Simulation summary

Within PBE+D3, a free-standing 2D crystal of monoclinic In2Ga2SSe3 (Cm) (2-layer-thick film) is found to have a cleavage energy Ecl of 0.31 J/m^2.
Mn incorporated on the Co sublattice (MnCo) in tetragonal Co2ZrSi2 (I4/mmm) (1/10 substitution) was studied in PET-OMat-S (machine-learned potential), where its substitution energy E_sub equals 0.62 eV.
orthorhombic NiCu3(110) (Pmmm) (slab thickness = 8.2 Å) was studied in LDA (remark: doubtful: it includes the strain energy of another functional's geometry), where its γ_surf equals 2.00 J/m^2.
Y incorporated on the Zr sublattice (YZr) in trigonal ZrWC (P3m1) (1/9 substitution) was studied in PBE, where its substitution energy E_sub equals 1.44 eV.
A neutral Ge-on-Si antisite (GeSi) (next to 4 Ge, 1 Mo, 1 Si and 4 W) in orthorhombic W2MoGe2Si4 (Fmm2) (simulation box of 27 atoms) was studied in PBEsol, where its average DOS within approximately ±0.4 eV of the Fermi level equals 0.170 states/eV per atom.
Within PBE, a neutral Si-site vacancy (VSi) (site 2 of 2) in orthorhombic TaTi3Si4 (Pmmm) (simulation box of 32 atoms) is found to have an average DOS within approximately ±0.4 eV of the Fermi level of 0.678 states/eV per atom.
tetragonal TeO2(001) (P43212) (slab thickness = 5.6 Å) was studied in PBE+D3(BJ), where its E_vac − E_CBM equals 5.24 eV.
orthorhombic SrCl2(100) (Pnnm) (slab thickness = 13.2 Å) was studied in HSE06@PBE, where its E_vac − E_CBM equals 2.13 eV.